Simulation summary

| formula | system | functional | remark | D_0 [eV] |
|---|---|---|---|---|
| the gas-phase dissociation Zn(Me-amd)2 → Zn(Me-amd) + Me-amd | Me-amd: N,N'-dimethylacetamidinato | ωB97M-V//ωB97X-D3(BJ) | not checked against measurements | 3.71 |
| gas-phase dissociation Nb(OMe)2 → Nb(OMe) + OCH3 | - | B2GP-PLYP-D3(BJ)//ωB97X-D3(BJ) | not checked against measurements | 5.37 |
| the gas-phase dissociation In(MeCp) → In + MeCp | - | ωB97M-V//ωB97X-D3(BJ) | not checked against measurements | 3.04 |
| reaction NiO₂(g) → NiO(g) + O(g) | - | PBE0-D3(BJ)//ωB97X-D3(BJ) | not checked against measurements; a ground state's spin is unsure | 3.08 |
| reaction HfH₃(SH)(g) → HfH₂(SH)(g) + H(g) | - | r2SCAN-D4//ωB97X-D3(BJ) | not checked against measurements | 3.24 |
| gas-phase atomization of CoH to Co + H | - | ωB97M-V//ωB97X-D3(BJ) | not checked against measurements; the double hybrid and the other functionals disagree | 2.83 |
| reaction SiHFBr₂(g) → SiHFBr(g) + Br(g) | - | PBE0-D3(BJ)//ωB97X-D3(BJ) | not checked against measurements | 3.98 |
| MoCl + CO dissociation channel of the isolated MoCl(CO) molecule | - | B2GP-PLYP-D3(BJ)//ωB97X-D3(BJ) | not checked against measurements | 1.48 |
| reaction MoO₂H₂(g) → Mo(O)H₂(g) + O(g) | - | CCSD(T)//ωB97X-D3(BJ) | not checked against measurements; some of this molecule's thresholds have a large triples correction | 6.64 |
| reaction TiCl₂Br₂(g) → TiClBr₂(g) + Cl(g) | - | ωB97M-V//ωB97X-D3(BJ) | not checked against measurements; unsure, as CCSD(T) disagrees | 3.60 |
| the gas-phase dissociation Si(NMe2)(OH) → Si(NMe2) + OH | - | PBE0-D3(BJ)//ωB97X-D3(BJ) | not checked against measurements | 4.95 |
| the gas-phase dissociation Ir(Me-amd)(CO) → Ir(Me-amd) + CO | Me-amd: N,N'-dimethylacetamidinato | B2GP-PLYP-D3(BJ)//ωB97X-D3(BJ) | not checked against measurements | 3.41 |
| the gas-phase dissociation HtBu-amd → tBu-amd + H | parent molecule: N,N'-di-tert-butylacetamidine | PBE0-D3(BJ)//ωB97X-D3(BJ) | not checked against measurements | 4.05 |
| WF₅ + NCO dissociation channel of the isolated WF₅(NCO) molecule | - | r2SCAN-D4//ωB97X-D3(BJ) | not checked against measurements | 4.05 |
| the gas-phase dissociation InH3(C2H4) → InH2(C2H4) + H | - | ωB97M-V//ωB97X-D3(BJ) | not checked against measurements | 3.04 |
| gas-phase dissociation MoCl(NMe2) → Mo(NMe2) + Cl | - | CCSD(T)//ωB97X-D3(BJ) | not checked against measurements | 4.64 |
| the gas-phase dissociation CF2BrCF2Br → CF2BrCFBr + F | parent molecule: 1,2-dibromotetrafluoroethane | B2GP-PLYP-D3(BJ)//ωB97X-D3(BJ) | not checked against measurements | 4.77 |
| gas-phase dissociation InH2(NMe3) → InH2 + NMe3 | - | B2GP-PLYP-D3(BJ)//ωB97X-D3(BJ) | not checked against measurements | 0.83 |
| the gas-phase dissociation BiF2 → BiF + F | - | ωB97M-V//ωB97X-D3(BJ) | not checked against measurements | 3.80 |
| the gas-phase dissociation TiCl4(AsH3) → TiCl4 + AsH3 | - | PBE0-D3(BJ)//ωB97X-D3(BJ) | not checked against measurements | 0.12 |
| gas-phase dissociation Zn(nBu) → Zn + nBu | - | ωB97M-V//ωB97X-D3(BJ) | not checked against measurements | 0.44 |
| gas-phase dissociation Zn(NEtMe)2 → Zn(NEtMe) + NEtMe | - | PBE0-D3(BJ)//ωB97X-D3(BJ) | not checked against measurements | 2.90 |
| reaction CH₃Br(g) → CH₃(g) + Br(g) | - | B2GP-PLYP-D3(BJ)//ωB97X-D3(BJ) | not checked against measurements | 2.84 |
| gas-phase dissociation n-C4H10 → CH3CHCH2CH3 + H | parent molecule: butane | ωB97M-V//ωB97X-D3(BJ) | not checked against measurements | 4.14 |